Computed values

PBEsol on HSE06 geometries run on monoclinic HfO2 (space group P21/c), Ba on Hf's site, charge -1, spin 1/2, about C1 symmetry, nucleus: Hf with 7 O at 2.02 to 2.32 Å, 2.12 Å from the atom with the most spin (remark: this charge is never the stable one; the isotropic part lacks core polarization) finished: isotropic component of the ¹⁷⁷Hf hyperfine tensor = -6.23 MHz, ¹⁷⁷Hf dipolar HFC A_dip (A∥ = A_iso + 2A_dip) = 1.56 MHz